DFT results

## reaction MoCl4(g) + 2 H2O(g) → Mo(s) + O2(g) + 4 HCl(g)
optB88-vdW//rev-vdW-DF2 results
remark: this method missed its lab check, putting depositions too far uphill
electronic reaction energy: 5.57 eV
reaction free energy with each gas at 1 bar (200 °C): 4.12 eV
reaction free energy with each gas at 1 bar (300 °C): 3.90 eV
reaction free energy with each gas at 1 bar (400 °C): 3.67 eV

## reaction Ru(MeCp)2(g) + 24 N2O(g) → Ru(s) + 12 CO2(g) + 7 H2(g) + 24 N2(g)
r2SCAN+rVV10//rev-vdW-DF2 results
remark: this method missed its lab check, putting depositions too far uphill
electronic reaction energy: -56.08 eV
reaction free energy with each gas at 1 bar (200 °C): -70.42 eV
reaction free energy with each gas at 1 bar (300 °C): -72.94 eV
reaction free energy with each gas at 1 bar (400 °C): -75.51 eV

## the reaction Cu(P(CH3)3)Cp(g) → Cu(s) + P(CH3)3(g) + 5/2 C2H2(g)
optB88-vdW//rev-vdW-DF2 results
remark: this method missed its lab check, putting depositions too far uphill
electronic reaction energy: 4.72 eV
reaction free energy with each gas at 1 bar (200 °C): 2.60 eV
reaction free energy with each gas at 1 bar (300 °C): 2.21 eV
reaction free energy with each gas at 1 bar (400 °C): 1.82 eV

## reaction 4 CoAl(s) + CoH(PF3)4(g) → 4 AlF3(s) + Co2P(s) + 3 CoP(s) + 1/2 H2(g)
optB88-vdW//rev-vdW-DF2 results
remark: this method missed its lab check, putting depositions too far uphill
electronic reaction energy: -20.88 eV
reaction free energy with each gas at 1 bar (200 °C): -19.64 eV
reaction free energy with each gas at 1 bar (300 °C): -19.37 eV
reaction free energy with each gas at 1 bar (400 °C): -19.11 eV

## reaction Ir(acac)(CO)2(g) + 9/4 N2H4(g) → Ir(s) + 4 CO(g) + 2 H2(g) + 9/4 N2(g) + 3 CH4(g), acac: acetylacetonate
RPBE//rev-vdW-DF2 results
remark: this method missed its lab check, putting depositions too far uphill
electronic reaction energy: -0.41 eV
reaction free energy with each gas at 1 bar (200 °C): -6.82 eV
reaction free energy with each gas at 1 bar (300 °C): -7.93 eV
reaction free energy with each gas at 1 bar (400 °C): -9.04 eV

## reaction MoF6(g) + 7 SiHCl3(g) → MoSi2(s) + 7/2 SiCl4(g) + 3/2 SiF4(g) + 7 HCl(g)
r2SCAN+rVV10//rev-vdW-DF2 results
remark: this method missed its lab check, putting depositions too far uphill
electronic reaction energy: -2.48 eV
reaction free energy with each gas at 1 bar (200 °C): -4.61 eV
reaction free energy with each gas at 1 bar (300 °C): -5.03 eV
reaction free energy with each gas at 1 bar (400 °C): -5.44 eV

## reaction Ni(iPr-amd)2(g) + SiH3N(CH3)2(g) → NiSi(s) + 2 CH3CH(CH3)NCHCH3(g) + 2/3 CH2CCH2(g) + CH3NCH2(g) + 2 CH3CN(g) + 11/3 H2(g), iPr-amd: N,N'-diisopropylacetamidinate
optB88-vdW//rev-vdW-DF2 results
remark: this method missed its lab check, putting depositions too far uphill
electronic reaction energy: 4.41 eV
reaction free energy with each gas at 1 bar (200 °C): -1.89 eV
reaction free energy with each gas at 1 bar (300 °C): -3.00 eV
reaction free energy with each gas at 1 bar (400 °C): -4.10 eV

## reaction 1/2 [RhCl3]2(g) + 3 SiH2Cl2(g) → Rh(s) + 3 SiHCl3(g) + 3/2 H2(g)
r2SCAN+rVV10//rev-vdW-DF2 results
remark: this method missed its lab check, putting depositions too far uphill
electronic reaction energy: -4.25 eV
reaction free energy with each gas at 1 bar (200 °C): -4.61 eV
reaction free energy with each gas at 1 bar (300 °C): -4.67 eV
reaction free energy with each gas at 1 bar (400 °C): -4.73 eV

## reaction 2 Ir(acac)(CO)2(g) + 11 AlH3(N(CH3)3)(g) → Ir2Al9(s) + 2 AlH2(acac)(g) + 11 N(CH3)3(g) + 4 CO(g) + 29/2 H2(g), acac: acetylacetonate
r2SCAN+rVV10//rev-vdW-DF2 results
remark: this method missed its lab check, putting depositions too far uphill
electronic reaction energy: -5.38 eV
reaction free energy with each gas at 1 bar (200 °C): -17.16 eV
reaction free energy with each gas at 1 bar (300 °C): -19.42 eV
reaction free energy with each gas at 1 bar (400 °C): -21.69 eV

## the reaction Pt(CH3)2(cod)(g) + SiCl4(g) → PtSi(s) + 2 CH2CHCCH(g) + 2 CH3(g) + 4 HCl(g), cod: 1,5-cyclooctadiene
rev-vdW-DF2 results
remark: this method missed its lab check, putting depositions too far uphill
electronic reaction energy: 10.46 eV
reaction free energy with each gas at 1 bar (200 °C): 4.74 eV
reaction free energy with each gas at 1 bar (300 °C): 3.72 eV
reaction free energy with each gas at 1 bar (400 °C): 2.71 eV

## reaction 7 AlH3(N(CH3)3)(g) + TiI4(g) → Al3Ti(s) + 4 AlH2I(g) + 7 N(CH3)3(g) + 13/2 H2(g)
optB88-vdW//rev-vdW-DF2 results
remark: this method missed its lab check, putting depositions too far uphill
electronic reaction energy: 3.72 eV
reaction free energy with each gas at 1 bar (200 °C): -2.82 eV
reaction free energy with each gas at 1 bar (300 °C): -4.06 eV
reaction free energy with each gas at 1 bar (400 °C): -5.30 eV

## the reaction Sc(Me-amd)Cp2(g) + 5/2 [AlCl3]2(g) + 7 H2(g) → Al3Sc(s) + Al(Me-amd)Cl2(g) + AlCp(g) + CpH(g) + 13 HCl(g), Me-amd: N,N'-dimethylacetamidinate
RPBE//rev-vdW-DF2 results
remark: this method missed its lab check, putting depositions too far uphill
electronic reaction energy: 15.63 eV
reaction free energy with each gas at 1 bar (200 °C): 11.48 eV
reaction free energy with each gas at 1 bar (300 °C): 10.62 eV
reaction free energy with each gas at 1 bar (400 °C): 9.79 eV

## deposition of TaSi2(s) from TaI5(g) and 13/4 SiH2Cl2(g), releasing 5/4 SiI4(g) and 13/2 HCl(g)
rev-vdW-DF2 results
remark: this method missed its lab check, putting depositions too far uphill
electronic reaction energy: 3.41 eV
reaction free energy with each gas at 1 bar (200 °C): 1.37 eV
reaction free energy with each gas at 1 bar (300 °C): 0.97 eV
reaction free energy with each gas at 1 bar (400 °C): 0.57 eV

## reaction Co(Me-amd)2(g) + 2 SiH3CH3(g) → CoSi2(s) + 2 CH3NC(CH3)NCH2(g) + C2H4(g) + 5 H2(g), Me-amd: N,N'-dimethylacetamidinate
optB88-vdW//rev-vdW-DF2 results
remark: this method missed its lab check, putting depositions too far uphill
electronic reaction energy: 2.05 eV
reaction free energy with each gas at 1 bar (200 °C): -1.28 eV
reaction free energy with each gas at 1 bar (300 °C): -1.84 eV
reaction free energy with each gas at 1 bar (400 °C): -2.41 eV

## reaction 1/2 [RhCl(PF3)2]2(g) + SiHCl3(g) + 3/2 H2(g) → RhSi(s) + 2 PF3(g) + 4 HCl(g)
r2SCAN+rVV10//rev-vdW-DF2 results
remark: this method missed its lab check, putting depositions too far uphill
electronic reaction energy: 2.29 eV
reaction free energy with each gas at 1 bar (200 °C): -0.05 eV
reaction free energy with each gas at 1 bar (300 °C): -0.50 eV
reaction free energy with each gas at 1 bar (400 °C): -0.95 eV

## reaction 2 Al(CH3CH(CH2)CH3)3(g) + Ir(C2H4)2Cp(g) → IrAl(s) + AlCp(g) + 6 CH3C(CH2)CH3(g) + 2 C2H4(g) + 3 H2(g)
r2SCAN+rVV10//rev-vdW-DF2 results
remark: this method missed its lab check, putting depositions too far uphill
electronic reaction energy: 3.67 eV
reaction free energy with each gas at 1 bar (200 °C): -3.70 eV
reaction free energy with each gas at 1 bar (300 °C): -5.02 eV
reaction free energy with each gas at 1 bar (400 °C): -6.35 eV